DFT results

Within HSE06, the (100) surface of FePd2Ni6 (space group C2/m) (10.2 Å film) (remark: doubtful: the run may have ended in a false, metastable or unconverged electronic or spin state) is found to have a magnetization M of 1.05 μB/atom. A neutral Ga antisite on the Al site (Ga_Al) (site 1 of 2) in Al2GaN3 (space group C2/m, No. 12) (48-site supercell, all Δμ = 0 relative to the elemental phases) was studied in SevenNet-0+D3(BJ) (machine-learned potential), where its defect formation energy equals 2.54 eV. Within r2SCAN, Ag substituting for Nb (5-fold site) in BaNb4O6 (space group P4/mmm) (1 in 16) is found to have a substitution energy of 4.03 eV. Sn2BaGe2 (space group I4/mmm, No. 139) was studied in r2SCAN-L, where its average DOS within approximately ±0.4 eV of the Fermi level equals 0.381 states/eV per atom. HgZn4S2Te3 (space group R3m) was studied in PBEsol, where its calculated ε(lowest unoccupied) − ε(highest occupied) equals 0.000 eV. Cl incorporated on the F sublattice (Cl_F) (next to 1 Na and 2 Y) in ordered Na0.5Li0.5YF4 (space group Cmcm, No. 63) (sublattice concentration 1/16) was studied in PBEsol, where its substitution energy equals 2.88 eV. The (0 1 0) facet of HgMg2S3 (space group Fdd2, No. 43) (thickness t = 6.1 Å) was studied in PET-OMat-S (machine-learned potential), where its γ_surf equals 0.40 J/m2. Within SevenNet-0 (machine-learned potential), the (100) surface of Cs2CuMnCl6 (space group I4/mmm) (7.2 Å film) is found to have a γ_surf of 0.10 J/m2. Within PBEsol, C substituting for N (4-fold site) in LaTaN2O (space group Fmm2) (1 in 12) is found to have a substitution energy of 3.77 eV. Within HSE06, a neutral La monovacancy (V_La) (site 4 of 5) in Al3La12Mg (space group P4/mmm, No. 123) (32-site supercell, all Δμ = 0 relative to the elemental phases) (remark: doubtful: it includes the strain energy of another functional's geometry) is found to have a defect formation energy of 1.27 eV. S incorporated on the O sublattice (S_O) in MgH4O2At2 (space group C2/m, No. 12) (sublattice concentration 1/8) was studied in MS-PBEl (remark: doubtful: it includes the strain energy of another functional's geometry), where its substitution energy equals 2.93 eV. Within HSE06, Hg incorporated on the In sublattice (Hg_In) in In2AuPt2La3Mg (space group Amm2, No. 38) (sublattice concentration 1/8) is found to have an average DOS within approximately ±0.4 eV of the Fermi level of 0.525 states/eV per atom. Sn6SiO8 (space group I-4m2) was studied in DD-RSH-CAM, where its calculated largest E_g near the Fermi energy equals 2.640 eV and its calculated ε(lowest unoccupied) − ε(highest occupied) equals 2.640 eV. Within PBEsol, the (1 0 0) facet of NiIr2O6 (space group P42/mnm, No. 136) (thickness t = 6.6 Å) (remark: doubtful) is found to have a γ_surf of 1.83 J/m2. Within HSE06, YRhPdZn (space group F-43m) (remark: doubtful: it includes the strain energy of another functional's geometry) is found to have a ΔE_f of -0.85 eV/atom. The (110) surface of Ru2CoNi2Al5 (space group P4/mmm) (6.2 Å film) was studied in PBEsol, where its magnetization M equals 0.02 μB/atom.